DFT results

Formula, Space group, Case, observed, Functional, Result
Pd3Mg3Sn2, Pmm2, "Al substituting for Sn (site 2 of 2), 12.5% Al", -, GGA-PBE, DOS within ~0.4 eV of EF 0.305 states/eV per atom
(100)-oriented InGa₂N₃ surface, "Cmc2₁, orthorhombic", 5.0 Å film, -, HSE06@PBE, computed Eg 2.2 eV
InGaTe₅, "I4̄, tetragonal", -, -, WC, orientationally averaged effective hole mass (harmonic average) 0.296 mₑ
KBi4O6I, P6/mmm, -, -, r²SCAN, volume per atom 26 Å³/atom
AgCuCl₂, "P3m1, trigonal", -, -, GGA-PBE, computed minimum vertical band gap 0.328 eV
Cu₄Al₃, "R3̄m, rhombohedral", -, -, GGA-PBEsol, DOS within ~0.2 eV of EF 0.315 states/eV per atom
Cu₂WS₄ (copper tungsten sulfide), "P4̄2m, tetragonal", "two-dimensional crystal, 4 layers", -, optB88-vdW, IP 6.0 eV
TiSn₂Se₆, "C2/m, monoclinic", "two-dimensional crystal, 2 layers", -, PBE+D3(BJ), energy of cleavage 0.4 J/m^2
cubic HfO2, Fm-3m, -, "HfO2 (phase not stated): electronic permittivity 4 (refractive index squared), refractive index 1.95 (infrared)", GGA-PBEsol, mean high-frequency relative permittivity 5.317; polarization-averaged long-wavelength refractive index 2.306; Δn (ne − no) 0.000
(101̄0)-oriented WZ aluminium arsenide surface, -, 10.4 Å film, AlAs (F-43m): ionisation energy 6 eV, revPBE, IP 5.2 eV
(100)-oriented WTiO₄ surface, "Imm2, orthorhombic", 8.0 Å film, -, GGA-PBEsol, IP 3.5 eV
LaYGeI₂, "R3m, rhombohedral", "two-dimensional crystal, 1 layer", -, HSE, computed minimum vertical band gap 0.919 eV